Computed values

Within r2SCAN, the hafnium tungsten silicide HfWSi (#189) is found to have a formation energy per atom of -0.54 eV per atom.
Within PBEsol, NaPbF3 (P6322) is found to have a formation energy per atom of -2.42 eV per atom.
Within r2SCAN, BNaO2 (#176) is found to have a formation energy per atom of -2.37 eV per atom. In experiments on BNaO2 (R-3c), the formation enthalpy is -977 kJ/mol (298 K).
the sodium scandium sulfide NaScS2 (#194) was studied in r2SCAN, where its formation energy per atom equals -2.00 eV per atom.